Simulation summary

Compound; Functional; Shortest bond from adsorbate Co to surface Co [angstrom]; Nearest-neighbour C_ads–Co_surf distance [angstrom]; Longest Co–C bond in the adsorbed species [angstrom]; Longest carbon-carbon bond length in the adsorbate [angstrom]
Co(cyclo[CCHCHCHCH])Cp adsorbed on Co(0001); rev-vdW-DF2; 2.40; 1.94; 2.16; 1.48